Simulation summary

PET-OMat-S (machine-learned potential) gives monoclinic Pd2PtAl2 (C2, #5) a lowest ω_opt(Γ) (< 0 if imaginary) of 16.75 cm-1.
r²SCAN gives monoclinic SnGe3O8 (C2/m, #12) an average electron effective mass of 0.24 mₑ.
LDA+U gives monoclinic Cu2GaAlS2Se2 (C2, #5) a hole conductivity effective mass (directional harmonic mean) of 0.371 mₑ.
WC predicts that tetragonal NbRu2Fe (P4/mmm, #123) has a theoretical VBM–CBM gap of 0.0 eV.
HSE06 gives rhombohedral Mg3Hg4Se2Te5 (R3m, #160) (at 6 GPa) a ΔV/V of -10.75 %.
r²SCAN gives Mg2GeSiO6 (Cc) (-1.2% uniaxial strain along [001]) a ΔE vs. the undeformed cell of 1.172 meV per atom and a uniaxial stress (tension positive) of -2.651 GPa.
r²SCAN gives monoclinic CaPdSi (P21/c, #14) a DOS near EF (about ±0.4 eV) of 0.360 states/eV per atom, a VRH shear modulus G of 35.20 GPa, an aggregate Young's modulus Y (VRH) of 90.02 GPa, a VRH Poisson's ratio of 0.279, a polycrystalline longitudinal sound velocity of 4.824 km s⁻¹ and a speed of sound (shear waves, polycrystal) of 2.672 km s⁻¹.
DD-RSH-CAM gives monoclinic GeFBr (P21/m, #11) (in the unit cell of SnFBr) a theoretical min. direct gap of 5.277 eV.
PBEsol predicts that hexagonal Zr4SnC2Sb (P-6m2, #187) (at 9 GPa) has an atomic volume of 17 A^3/atom.
PBEsol predicts that monoclinic Hf4Zr4CN (C2/m, #12) has a DOS near EF (about ±0.2 eV) of 0.816 states/eV per atom.
PBEsol gives monoclinic HfZr3N4 (C2/m, #12) (-1.5% [100] uniaxial strain) a DOS near EF (about ±0.2 eV) of 0.310 states/eV per atom, a ΔE vs. the undeformed cell of 2.913 meV per atom and a uniaxial stress (tension positive) of -5.060 GPa.
When Mg2GeO4 (phase not stated) is measured, the bulk modulus is 179 GPa. PBEsol predicts that tetragonal Mg2GeO4 (I-42d, #122) (remark: doubtful) has a B0 of 73 GPa.
PBEsol predicts that monoclinic CrHfCN (P21/c, #14) (remark: doubtful: it relaxed to a cell whose proportions differ from the given one's by over 8%) has an atomic volume of 10 A^3/atom.
HSE06 gives tetragonal UAgSb2 (P4/nmm, #129) an atomic volume of 25 A^3/atom.
PBEsol gives orthorhombic CdZrO3 (Pnma, #62) (at 5 GPa) a theoretical min. direct gap of 2.729 eV.
HISS predicts that triclinic C11H17NS3 (P1, #1) (remark: doubtful) has a hole conductivity effective mass (directional harmonic mean) of 4.168 mₑ.
PBEsol predicts that orthorhombic Yb3Ag2HgGe3 (Imm2, #44) has an atomic volume of 20 A^3/atom.
LDA (VWN) predicts that cubic Co7Ag (Fm-3m, #225) (in the unit cell of Rh7Ag) has a net magnetization of 1.5 μ_B/atom.
PBEsol gives LuHfTi2N4 (P2/m) an E_f of -1.9 eV atom⁻¹.
r²SCAN gives Y4CGa2 (I4/mmm) a VRH shear modulus G of 31.86 GPa, an aggregate Young's modulus Y (VRH) of 82.87 GPa, a second-order elastic constant C11 of 153.9 GPa, a second-order elastic constant C12 of 10.20 GPa, a second-order elastic constant C13 of 46.48 GPa and a second-order elastic constant C33 of 108.9 GPa.
r²SCAN predicts that monoclinic SrMg3PbN4 (Cm, #8) has an average electron effective mass of 0.16 mₑ.
PET-MAD-S 1.6 (machine-learned potential) predicts that orthorhombic TiCuGa2 (Cmcm, #63) has a lowest ω_opt(Γ) (< 0 if imaginary) of 80.60 cm-1.
PBEsol gives cubic TbRu4Au (F-43m, #216) (in the unit cell of TbMn4Au) a DOS near EF (about ±0.2 eV) of 1.929 states/eV per atom, a spin polarisation of the electronic states near the Fermi level of -26.26 % and a largest atomic spin magnetic moment of 5.951 Bohr magnetons.
In the lab, SiC (α, hexagonal, P63mc) shows a hole mass of 1 m_e. rVV10 predicts that SiC (P3m1) has a hole conductivity effective mass (directional harmonic mean) of 0.578 mₑ.